Task: estimate the GGA-PBEsol result for the (10-10) surface of Sn3Sb2Se6 in P-31m (12.1 Å film) (remark: doubtful: the cell's symmetry or starting geometry may have kept it from a lower structure).
Answer: surface energy γ 0.5 J/m^2

Q: What does PBEsol+DMFT give for Fe substituting for Ge in chalcopyrite CdGeP2 in I-42d (1 in 8)?
A: The largest local d moment surviving at long times in the paramagnet is 0.306 μ_B and the maximum instantaneous local moment of a d shell is 1.628 μ_B.